Calculated properties

| formula | space group | case | method | surface energy σ [J m-2] |
|---|---|---|---|---|
| TlHfTeSe | P3m1 | (10-13) surface | r2SCAN+rVV10 | 0.38 |
| trigonal KPa2As3(0001) | P-3m1 | terminated at a different atomic plane | PBE | 0.64 |
| AlB2-type ScB2(10-11) | P6/mmm | - | PBE | 2.34 |
| cubic PdCdSb(110) | F-43m | - | PBE | 0.66 |